Simulation summary

formula, system, method, remark, ¹⁷O quadrupolar coupling constant C_Q [MHz]
InGaZnO4 in a low-density amorphous state at 5.24 g/cm³, "O atom (bonded to 1 In and 2 Ga at 1.90 to 2.13 Å), defect-free, melt-quenched sample 8", LAK on r2SCAN geometries, such values missed their lab check; a learned potential made the glass, 5.72